Calculated properties

1. monoclinic Sn2SbAsSTe4 [C2/m]: MACE-MPA-0 (machine-learned potential) (remark: doubtful: it includes the strain energy of another functional's geometry) energy of mixing from Sn2Sb2STe4 and Sn2As2STe4 in the P-3m1 structure 4.875 meV/atom
2. monoclinic Sn4SbAs3S2Te8 [Cm]: rev-vdW-DF2 energy of mixing from Sn2Sb2STe4 and Sn2As2STe4 in the P-3m1 structure 2.853 meV/atom